According to G0W0 from r2SCAN, Sn(PO4)(OH) (space group P-1) has a theoretical difference between the direct and fundamental G0W0 band gaps without excitonic effects of 0.00 eV.

At the G0W0 from r2SCAN level, β′-MoO$_3$ shows a theoretical difference between the direct and fundamental G0W0 band gaps without excitonic effects of 0.00 eV.

According to G0W0 from r2SCAN, double perovskite Ba$_2$InTaO$_6$ has a theoretical difference between the direct and fundamental G0W0 band gaps without excitonic effects of 0.00 eV.

At the G0W0 from r2SCAN level, tetragonal double perovskite Ba$_2$HoTaO$_6$ (remark: 4f levels left out) shows a theoretical difference between the direct and fundamental G0W0 band gaps without excitonic effects of 0.03 eV.